Relaxed structures from a DFT study of interstitial N at the perfect screw dislocation in Ge (Fd-3m)

They can include metastable forms and reference structures, such as a clean host or a free molecule. Learned potentials proposed many of the starting structures, and made any amorphous part.

The defect in the dipole's cell (Ge576N, charge +1), relaxed in r2SCAN:
577
Lattice="21.2816 -19.7002 2.0054 20.7081 19.7002 -2.014 0 0 16.0607" pbc="T T T"
Ge 30.175 10.262 -1.022
Ge 27.84 9.492 -0.778
Ge 13.868 6.9 -0.65
Ge 13.872 9.358 -0.716
Ge 16.188 10.205 -0.576
Ge 23.174 10.289 -0.563
Ge 25.486 13.594 -0.612
Ge 18.557 6.139 -0.477
Ge 25.524 6.196 -0.549
Ge 20.871 6.985 -0.467
Ge 20.857 9.445 -0.516
Ge 16.186 12.666 -0.546
Ge 23.166 12.751 -0.514
Ge 18.499 13.509 -0.471
Ge 23.249 2.891 -0.3
Ge 18.595 3.682 -0.328
Ge 18.474 15.968 -0.341
Ge 20.78 16.823 -0.319
Ge 29.97 2.536 -0.055
Ge 20.715 19.278 -0.068
Ge 16.453 0.381 -0.023
Ge 23.295 0.434 -0.046
Ge 40.805 0.404 -0.008
Ge 14.194 -0.472 0.054
Ge 27.872 -0.422 0.079
Ge 5.838 0.472 0.079
Ge 35.961 3.622 0.325
Ge 25.742 -3.678 0.433
Ge 14.118 -2.935 0.373
Ge 33.584 2.749 0.404
Ge 5.713 2.92 0.369
Ge 28.069 -2.861 0.597
Ge 30.179 0.235 0.608
Ge 8.048 3.667 0.63
Ge 11.829 -6.29 0.738
Ge 11.838 -3.872 0.665
Ge 8.046 6.145 0.735
Ge 31.351 6.945 0.838
Ge 30.458 -6.98 0.886
Ge 31.35 9.417 0.927
Ge 30.46 -9.447 0.962
Ge 10.36 9.413 1.02
Ge 9.474 -6.978 1.075
Ge 10.361 6.946 1.098
Ge 32.773 -6.182 1.244
Ge 28.987 6.279 1.201
Ge 12.697 10.184 1.246
Ge 26.673 10.297 1.281
Ge 26.673 12.765 1.343
Ge 32.77 -3.703 1.353
Ge 7.064 -2.772 1.433
Ge 12.758 2.798 1.41
Ge 15.054 6.105 1.407
Ge 17.362 9.401 1.449
Ge 24.349 9.476 1.427
Ge 15.011 13.481 1.449
Ge 28.744 3.874 1.5
Ge 17.373 6.942 1.503
Ge 24.354 7.015 1.469
Ge 19.678 10.245 1.49
Ge 19.667 12.704 1.53
Ge 21.98 13.549 1.517
Ge 4.749 -3.638 1.557
Ge 35.099 -2.942 1.584
Ge 15.076 3.644 1.56
Ge 22.04 6.168 1.551
Ge 10.757 -0.565 1.674
Ge 19.768 2.856 1.716
Ge 26.535 2.878 1.713
Ge 22.076 3.708 1.697
Ge 21.948 16.006 1.658
Ge 34.973 -0.493 1.87
Ge 17.543 -0.455 2.046
Ge 24.36 -0.423 2.029
Ge 2.289 0.439 1.978
Ge 12.975 0.37 1.968
Ge 19.846 0.402 1.998
Ge 26.623 0.416 1.98
Ge 37.289 0.374 1.968
Ge 6.975 -0.339 2.11
Ge 20.027 -16.841 2.256
Ge 22.336 -15.986 2.286
Ge 22.225 -3.712 2.318
Ge 17.595 -2.913 2.283
Ge 37.186 2.825 2.288
Ge 22.316 -13.528 2.425
Ge 19.947 -7.009 2.44
Ge 15.286 -3.757 2.383
Ge 24.531 -2.867 2.372
Ge 4.54 3.739 2.381
Ge 15.318 -13.61 2.54
Ge 17.646 -12.774 2.458
Ge 24.632 -12.69 2.507
Ge 17.638 -10.31 2.517
Ge 24.629 -10.23 2.546
Ge 19.958 -9.469 2.479
Ge 15.298 -6.215 2.518
Ge 22.262 -6.169 2.457
Ge 26.951 -6.933 2.635
Ge 10.626 -2.891 2.611
Ge 32.481 3.636 2.621
Ge 12.979 -9.504 2.718
Ge 26.948 -9.39 2.693
Ge 12.984 -7.051 2.732
Ge 29.307 -3.673 2.731
Ge 29.291 -6.145 2.835
Ge 9.204 3.006 2.765
Ge 32.527 6.106 2.781
Ge 9.104 0.597 3.046
Ge 30.171 10.26 2.999
Ge 30.051 0.539 3.147
Ge 33.982 -7.064 3.246
Ge 8.298 -6.126 3.155
Ge 11.552 6.11 3.178
Ge 8.315 -3.652 3.277
Ge 30.155 2.98 3.28
Ge 11.559 3.64 3.322
Ge 27.834 7.02 3.286
Ge 13.866 9.392 3.308
Ge 27.838 9.483 3.266
Ge 31.617 -2.909 3.389
Ge 13.877 6.927 3.374
Ge 16.191 10.212 3.44
Ge 25.481 13.582 3.39
Ge 18.547 6.13 3.536
Ge 25.509 6.204 3.481
Ge 20.862 6.977 3.546
Ge 20.853 9.437 3.496
Ge 23.169 10.281 3.45
Ge 16.181 12.671 3.469
Ge 23.163 12.741 3.496
Ge 18.494 13.517 3.545
Ge 36.278 -3.759 3.588
Ge 3.543 -2.835 3.625
Ge 16.268 2.816 3.628
Ge 38.584 -2.911 3.687
Ge 18.581 3.67 3.685
Ge 25.45 3.751 3.697
Ge 18.468 15.977 3.678
Ge 20.773 16.828 3.701
Ge 23.176 2.883 3.763
Ge 38.531 -0.452 3.919
Ge 3.378 -0.391 3.976
Ge 20.995 -0.43 4.042
Ge 27.908 -0.392 3.961
Ge 16.313 0.37 3.998
Ge 23.276 0.429 4.024
Ge 33.956 0.359 4.006
Ge 40.832 0.402 3.974
Ge 20.691 19.282 3.975
Ge 13.993 -0.49 4.103
Ge 5.637 0.459 4.06
Ge 23.516 -16.808 4.264
Ge 18.814 -16.03 4.278
Ge 18.757 -3.738 4.31
Ge 21.062 -2.885 4.293
Ge 18.822 -13.571 4.444
Ge 21.142 -12.727 4.441
Ge 18.784 -6.196 4.441
Ge 25.726 -3.666 4.448
Ge 14.113 -2.939 4.388
Ge 31.768 -0.608 4.399
Ge 5.712 2.922 4.384
Ge 36.047 3.643 4.386
Ge 25.805 -13.506 4.517
Ge 21.132 -10.267 4.49
Ge 16.472 -9.495 4.542
Ge 23.452 -9.428 4.538
Ge 16.469 -7.034 4.514
Ge 23.442 -6.967 4.491
Ge 33.728 2.791 4.511
Ge 14.153 -12.795 4.601
Ge 25.762 -6.129 4.596
Ge 11.779 -3.688 4.64
Ge 28.044 -2.822 4.583
Ge 28.127 -12.693 4.698
Ge 14.155 -10.337 4.677
Ge 28.127 -10.237 4.716
Ge 11.78 -6.168 4.739
Ge 7.992 3.857 4.685
Ge 8.001 6.276 4.766
Ge 30.467 -6.999 4.91
Ge 31.348 6.954 4.862
Ge 31.352 9.421 4.945
Ge 30.457 -9.458 4.976
Ge 10.366 9.42 5.037
Ge 9.465 -6.97 5.098
Ge 10.357 6.961 5.107
Ge 32.823 -6.314 5.242
Ge 29.035 6.159 5.242
Ge 32.833 -3.896 5.326
Ge 12.695 10.201 5.293
Ge 26.653 10.321 5.294
Ge 7.074 -2.814 5.413
Ge 29.009 3.681 5.387
Ge 15.055 6.087 5.423
Ge 24.338 9.48 5.447
Ge 26.656 12.777 5.36
Ge 12.773 2.76 5.462
Ge 17.375 6.935 5.522
Ge 24.341 7.021 5.492
Ge 17.365 9.398 5.464
Ge 19.683 10.242 5.505
Ge 19.672 12.704 5.541
Ge 15.016 13.478 5.474
Ge 21.988 13.551 5.53
Ge 4.754 -3.658 5.558
Ge 35.109 -2.946 5.6
Ge 15.093 3.621 5.586
Ge 22.029 6.173 5.569
Ge 9.075 0.549 5.687
Ge 19.734 2.856 5.744
Ge 26.686 2.916 5.665
Ge 22.027 3.716 5.739
Ge 21.959 16.012 5.668
Ge 35.193 -0.482 5.911
Ge 17.534 -0.459 6.014
Ge 6.857 -0.386 5.974
Ge 24.485 -0.401 6.044
Ge 2.284 0.438 6.045
Ge 19.816 0.401 5.992
Ge 37.448 0.374 5.991
Ge 26.793 0.466 5.964
Ge 12.862 0.326 6.134
Ge 20.019 -16.844 6.247
Ge 22.333 -15.995 6.285
Ge 22.237 -3.697 6.337
Ge 17.585 -2.913 6.291
Ge 37.276 2.82 6.314
Ge 22.321 -13.537 6.435
Ge 15.28 -3.761 6.402
Ge 24.548 -2.848 6.397
Ge 4.534 3.739 6.389
Ge 17.652 -12.757 6.477
Ge 24.638 -12.696 6.521
Ge 17.645 -10.298 6.535
Ge 19.963 -9.457 6.498
Ge 19.953 -6.999 6.46
Ge 15.298 -6.219 6.525
Ge 22.27 -6.156 6.474
Ge 15.333 -13.597 6.57
Ge 24.628 -10.239 6.56
Ge 26.946 -6.963 6.641
Ge 9.203 2.871 6.631
Ge 32.506 3.635 6.65
Ge 12.975 -9.496 6.704
Ge 26.955 -9.428 6.7
Ge 12.976 -7.036 6.696
Ge 29.269 -3.683 6.712
Ge 29.271 -6.151 6.84
Ge 10.629 -3.019 6.774
Ge 32.527 6.112 6.799
Ge 31.744 -0.648 6.994
Ge 30.17 10.261 7.01
Ge 10.73 -0.61 7.061
Ge 8.277 -6.124 7.177
Ge 11.531 6.104 7.185
Ge 27.828 7.044 7.246
Ge 33.979 -7.043 7.314
Ge 8.277 -3.654 7.323
Ge 31.625 -3.056 7.256
Ge 11.514 3.632 7.305
Ge 13.874 9.354 7.316
Ge 27.835 9.494 7.25
Ge 30.211 2.858 7.36
Ge 13.87 6.897 7.382
Ge 25.484 13.6 7.415
Ge 25.521 6.202 7.484
Ge 20.858 9.445 7.519
Ge 16.189 10.203 7.455
Ge 23.174 10.289 7.474
Ge 16.188 12.664 7.485
Ge 23.165 12.752 7.518
Ge 36.281 -3.765 7.601
Ge 3.563 -2.836 7.629
Ge 18.56 6.138 7.56
Ge 20.873 6.985 7.573
Ge 18.501 13.507 7.56
Ge 38.583 -2.912 7.715
Ge 16.292 2.826 7.67
Ge 18.598 3.682 7.729
Ge 25.525 3.747 7.665
Ge 18.477 15.966 7.69
Ge 20.782 16.823 7.712
Ge 23.225 2.893 7.75
Ge 33.873 0.312 7.87
Ge 38.534 -0.459 7.99
Ge 3.516 -0.388 7.997
Ge 20.975 -0.424 8.034
Ge 16.456 0.38 8.014
Ge 23.271 0.435 7.994
Ge 40.814 0.404 8.021
Ge 20.718 19.278 7.965
Ge 14.196 -0.472 8.088
Ge 27.849 -0.399 8.068
Ge 5.835 0.474 8.108
Ge 23.505 -16.805 8.282
Ge 18.869 -16.02 8.3
Ge 18.753 -3.727 8.322
Ge 21.059 -2.878 8.305
Ge 30.072 0.537 8.321
Ge 14.118 -2.936 8.405
Ge 5.708 2.921 8.396
Ge 36.091 3.631 8.381
Ge 18.839 -13.564 8.454
Ge 25.807 -13.504 8.541
Ge 21.152 -12.721 8.451
Ge 21.141 -10.263 8.502
Ge 16.464 -7.029 8.53
Ge 23.448 -6.965 8.505
Ge 18.779 -6.187 8.456
Ge 25.746 -3.672 8.46
Ge 33.787 2.758 8.472
Ge 14.15 -12.773 8.619
Ge 16.472 -9.488 8.558
Ge 23.458 -9.423 8.551
Ge 25.769 -6.133 8.605
Ge 28.065 -2.829 8.614
Ge 14.145 -10.304 8.69
Ge 11.838 -3.872 8.695
Ge 8.044 3.667 8.658
Ge 28.121 -12.671 8.764
Ge 28.124 -10.218 8.762
Ge 11.827 -6.291 8.768
Ge 8.045 6.145 8.765
Ge 30.463 -6.984 8.917
Ge 31.357 6.984 8.874
Ge 30.462 -9.45 8.992
Ge 31.362 9.445 8.961
Ge 9.472 -6.979 9.103
Ge 10.36 6.946 9.129
Ge 10.36 9.412 9.051
Ge 29.007 6.29 9.225
Ge 32.779 -6.188 9.273
Ge 28.989 3.869 9.271
Ge 12.698 10.18 9.277
Ge 26.672 10.312 9.306
Ge 32.781 -3.712 9.38
Ge 12.755 2.798 9.444
Ge 15.054 6.105 9.44
Ge 26.672 12.775 9.369
Ge 7.063 -2.769 9.46
Ge 17.373 6.943 9.537
Ge 24.367 7.013 9.509
Ge 17.362 9.402 9.481
Ge 24.354 9.476 9.463
Ge 19.678 10.246 9.523
Ge 15.013 13.477 9.481
Ge 4.747 -3.633 9.585
Ge 35.111 -2.951 9.615
Ge 15.072 3.645 9.597
Ge 22.054 6.17 9.59
Ge 19.668 12.704 9.563
Ge 21.981 13.549 9.55
Ge 10.757 -0.564 9.702
Ge 26.728 2.926 9.658
Ge 21.948 16.006 9.69
Ge 19.799 2.861 9.773
Ge 22.119 3.712 9.768
Ge 34.999 -0.504 9.897
Ge 2.29 0.44 10.01
Ge 12.974 0.371 10
Ge 19.857 0.407 10.043
Ge 37.311 0.371 10.001
Ge 26.64 0.461 9.981
Ge 17.553 -0.449 10.084
Ge 24.384 -0.397 10.054
Ge 6.973 -0.336 10.139
Ge 20.044 -16.84 10.276
Ge 22.346 -15.984 10.31
Ge 22.237 -3.698 10.347
Ge 17.6 -2.906 10.317
Ge 37.28 2.824 10.333
Ge 15.291 -3.749 10.415
Ge 24.543 -2.845 10.397
Ge 4.539 3.739 10.412
Ge 22.32 -13.526 10.452
Ge 17.663 -12.76 10.487
Ge 24.634 -12.687 10.536
Ge 17.65 -10.299 10.547
Ge 19.968 -9.458 10.509
Ge 19.955 -6.998 10.47
Ge 15.304 -6.206 10.549
Ge 22.27 -6.156 10.486
Ge 15.345 -13.602 10.569
Ge 24.632 -10.227 10.575
Ge 10.626 -2.888 10.64
Ge 32.6 3.657 10.578
Ge 12.989 -9.487 10.748
Ge 26.949 -9.386 10.722
Ge 26.954 -6.928 10.662
Ge 29.312 -3.665 10.742
Ge 12.991 -7.037 10.762
Ge 9.198 3.006 10.795
Ge 32.565 6.129 10.79
Ge 29.292 -6.138 10.858
Ge 30.103 0.598 10.957
Ge 30.179 10.293 11.023
Ge 9.103 0.597 11.075
Ge 30.267 3.014 11.122
Ge 8.298 -6.117 11.181
Ge 11.55 6.111 11.208
Ge 33.985 -7.069 11.275
Ge 8.315 -3.646 11.305
Ge 27.851 7.064 11.286
Ge 13.865 9.393 11.34
Ge 27.848 9.515 11.285
Ge 31.62 -2.901 11.4
Ge 11.551 3.641 11.352
Ge 13.874 6.928 11.405
Ge 25.482 13.583 11.422
Ge 25.552 6.207 11.514
Ge 20.855 9.438 11.528
Ge 16.189 10.212 11.472
Ge 23.172 10.282 11.482
Ge 16.18 12.671 11.502
Ge 23.165 12.742 11.528
Ge 36.283 -3.765 11.62
Ge 18.551 6.132 11.569
Ge 20.866 6.979 11.578
Ge 18.494 13.516 11.578
Ge 38.589 -2.915 11.72
Ge 3.544 -2.835 11.656
Ge 16.271 2.819 11.661
Ge 18.585 3.673 11.72
Ge 25.677 3.752 11.726
Ge 18.468 15.976 11.712
Ge 20.774 16.827 11.734
Ge 23.333 2.903 11.805
Ge 27.986 -0.343 11.923
Ge 38.538 -0.456 11.954
Ge 3.378 -0.391 12.008
Ge 16.315 0.374 12.031
Ge 33.97 0.353 12.019
Ge 40.836 0.402 12.01
Ge 20.691 19.281 12.011
Ge 13.995 -0.485 12.134
Ge 21.034 -0.411 12.08
Ge 23.329 0.446 12.065
Ge 5.636 0.46 12.091
Ge 23.515 -16.808 12.295
Ge 18.877 -16.024 12.318
Ge 18.773 -3.723 12.341
Ge 21.082 -2.869 12.324
Ge 31.747 -0.57 12.323
Ge 14.116 -2.932 12.418
Ge 5.709 2.922 12.416
Ge 36.111 3.659 12.393
Ge 18.839 -13.564 12.472
Ge 25.805 -13.505 12.547
Ge 21.153 -12.718 12.471
Ge 21.142 -10.258 12.519
Ge 16.481 -7.019 12.543
Ge 23.454 -6.954 12.519
Ge 18.796 -6.182 12.471
Ge 25.748 -3.642 12.468
Ge 33.816 2.798 12.462
Ge 14.181 -12.771 12.624
Ge 16.488 -9.478 12.57
Ge 23.461 -9.417 12.567
Ge 25.774 -6.112 12.622
Ge 28.066 -2.784 12.589
Ge 28.127 -12.692 12.727
Ge 14.173 -10.316 12.703
Ge 28.127 -10.235 12.745
Ge 11.782 -3.677 12.67
Ge 7.989 3.857 12.717
Ge 11.785 -6.153 12.768
Ge 8 6.276 12.796
Ge 30.465 -6.994 12.935
Ge 31.391 7.024 12.862
Ge 30.456 -9.454 13.005
Ge 31.375 9.473 12.963
Ge 9.469 -6.947 13.126
Ge 10.355 6.963 13.137
Ge 10.363 9.424 13.067
Ge 29.075 6.265 13.236
Ge 32.821 -6.312 13.265
Ge 32.833 -3.894 13.338
Ge 29.318 3.82 13.26
Ge 12.692 10.206 13.322
Ge 26.659 10.321 13.323
Ge 7.075 -2.813 13.444
Ge 26.659 12.777 13.393
Ge 12.767 2.76 13.488
Ge 15.053 6.089 13.452
Ge 24.354 7.017 13.514
Ge 17.363 9.399 13.494
Ge 24.346 9.477 13.475
Ge 19.681 10.243 13.535
Ge 15.011 13.482 13.505
Ge 4.755 -3.658 13.589
Ge 35.108 -2.947 13.627
Ge 15.085 3.622 13.611
Ge 22.04 6.174 13.595
Ge 17.371 6.937 13.55
Ge 19.672 12.704 13.573
Ge 21.988 13.552 13.56
Ge 9.074 0.549 13.717
Ge 22.078 3.716 13.742
Ge 21.96 16.012 13.7
Ge 19.768 2.86 13.76
Ge 26.957 2.942 13.763
Ge 35.187 -0.482 13.937
Ge 17.545 -0.452 14.042
Ge 6.857 -0.386 14.005
Ge 19.83 0.406 14.019
Ge 37.441 0.377 14.02
Ge 26.918 0.48 13.987
Ge 24.568 -0.371 14.079
Ge 2.285 0.436 14.079
Ge 12.858 0.327 14.163
Ge 20.038 -16.845 14.298
Ge 22.346 -15.995 14.328
Ge 17.594 -2.905 14.32
Ge 15.289 -3.75 14.431
Ge 22.26 -3.679 14.367
Ge 24.579 -2.827 14.424
Ge 37.255 2.821 14.357
Ge 4.536 3.738 14.426
Ge 22.324 -13.536 14.468
Ge 17.67 -12.746 14.505
Ge 19.973 -9.447 14.527
Ge 19.965 -6.987 14.49
Ge 22.283 -6.142 14.503
N 30.66 3.201 14.459
Ge 32.506 3.679 14.466
Ge 15.354 -13.583 14.591
Ge 24.639 -12.695 14.553
Ge 17.655 -10.286 14.564
Ge 24.629 -10.237 14.59
Ge 15.31 -6.204 14.554
Ge 12.996 -9.465 14.727
Ge 26.956 -9.426 14.729
Ge 12.988 -7.012 14.723
Ge 26.947 -6.961 14.668
Ge 29.268 -3.676 14.729
Ge 9.202 2.872 14.661
Ge 10.629 -3.017 14.805
Ge 32.544 6.145 14.794
Ge 29.269 -6.146 14.867
Ge 31.749 -0.666 14.99
Ge 10.728 -0.61 15.093
Ge 8.279 -6.12 15.21
Ge 11.53 6.106 15.215
Ge 33.973 -7.036 15.342
Ge 31.627 -3.069 15.269
Ge 11.513 3.633 15.334
Ge 27.832 7.04 15.267
Ge 8.277 -3.652 15.356
Ge 36.274 -3.761 15.633
Ge 38.577 -2.91 15.746
Ge 3.565 -2.839 15.662
Ge 16.289 2.826 15.685
Ge 25.568 3.736 15.672
Ge 33.849 0.31 15.888
Ge 38.522 -0.456 16.021
Ge 3.519 -0.391 16.03
Ge 20.99 -0.422 16.058
Ge 23.509 -16.807 16.324
Ge 18.858 -16.022 16.343
Ge 21.066 -2.876 16.333
Ge 18.758 -3.724 16.35
Ge 18.837 -13.565 16.488
Ge 21.152 -12.722 16.484
Ge 21.14 -10.264 16.533
Ge 23.447 -6.966 16.536
Ge 18.783 -6.184 16.485
Ge 25.807 -13.505 16.573
Ge 14.166 -12.757 16.639
Ge 16.477 -9.482 16.588
Ge 23.458 -9.426 16.582
Ge 16.468 -7.024 16.56
Ge 25.771 -6.14 16.637
Ge 14.149 -10.29 16.714
Ge 28.121 -12.671 16.796
Ge 28.123 -10.218 16.792
